Simulation summary

Crystal & System & Method & Remark & Cation interlayer distance d_1,2, counted from the higher-vacuum-level face [Å] & Cation interlayer distance d_2,3, counted from the higher-vacuum-level face [Å] & Cation interlayer distance d_3,4, counted from the higher-vacuum-level face [Å] & Cation interlayer distance d_4,5, counted from the higher-vacuum-level face [Å] & Cation interlayer distance d_5,6, counted from the higher-vacuum-level face [Å] \\
\hline
m-Hf0.5Zr0.5O2 (010) slab in vacuum (P21/c, 6 cation layers) & ordering: alternating Hf/Zr planes, surface substitution: O → 2 F, substitutions per face per cell: 2, cell area: 27 Å² & r2SCAN+rVV10 & not checked against measurements & 2.623 & 2.605 & 2.604 & 2.603 & 2.616 \\